Calculated properties

compound, symmetry, method, result
Y4SiSb2, I-42d, r2SCAN+rVV10, ρλ product along the least favorable axis 42.3 ×10⁻¹⁶ Ω m²; transport spin polarization Pt 76 %
NiAuZn2, #123, r²SCAN, theoretical band gap with SOC 0.00 eV
LaCuZn2, F-43m, r²SCAN, unscreened intraband plasma energy 3.77 eV; lowest volume plasmon energy Ep 12.73 eV; plasmonic FOM (−Re ε/Im ε) at 633 nm 0.65; solar-weighted absorptance of an optically thick sample 38 %; fraction of daylight transmitted by a 10-nm-thick film 26 %; ⟨ε2^inter⟩ (800–2500 nm) 36
CH6BeBr3P, #7, r2SCAN+rVV10 shifted to the HSE06 gap, "E_onset (direct absorption, α = 1/μm) 6.03 eV; theoretical absorption onset relative to the band gap 0.15 eV; E_onset (direct absorption, α = 10/μm) 6.37 eV; direct absorption coefficient at 589 nm 0.00 per μm; ideal solar cell efficiency η (thickness L = 0.5 μm, direct absorption) 0.0 %"
La4RuSn2, #12, r²SCAN, ⟨ε2^inter⟩ (800–2500 nm) 27
LaAc2ThP4, P2/m, r2SCAN+rVV10, avg. Bader vol. (La) 22.3 Å3; avg. Bader vol. (Ac) 26.0 Å3; avg. Bader vol. (Th) 23.3 Å3; avg. Bader vol. (P) 32.5 Å3
Pt5Se4, #14, r²SCAN, C11 236 GPa; C12 134 GPa; C13 90.8 GPa; C22 178 GPa; C23 114 GPa; C33 208 GPa
Ca3La2Ir3O14, #12, r²SCAN, net magnetic moment μ 0.00 μB/atom
Cs2AgCl7, #139, r2SCAN+rVV10 shifted to the HSE06 gap, ordinary-ray index of refraction at a wavelength of 589 nm 3.51; c-axis refractive index at 589 nm 2.51
Mg4AuIn3, P4/mmm, r²SCAN, C11 66.9 GPa; C12 39.9 GPa; C13 50.1 GPa; C33 57.2 GPa; C44 16.9 GPa; C66 28.7 GPa
CuCoV4O12, #1, r2SCAN+U shifted to the HSE06 gap, "n (λ = 589 nm, E at 9° to a) 2.09; refractive index n at 20° from [010] (λ = 589 nm) 2.27; principal index of refraction at λ = 589 nm with vibration direction 25° from c 2.28"
Sc3CoB7, #63, r²SCAN, reflectance dip wavelength 510 nm; dip reflectance 41 %